DFT results

With PBEsol ΔSCF on r2SCAN+rVV10 geometries, we obtain for a surface Pt atom (bonded to 9 Pt, and to F of the adsorbate; 0.1 Å above the adsorbate-free surface's top heavy atom; one of 2 alike) beside reacted F2 (split into 2 × F (on Pt)) on bare Pt(111) (coverage 0.94 per nm²) (remark: its lab check passed, but had no case like this; other products may be lower) a core-level Pt 4f7/2 binding energy (from the Fermi level, calibrated to one measured line) of 71.44 eV and a core-level Pt 4f7/2 binding-energy shift (relative to the substrate's own line) of 0.38 eV.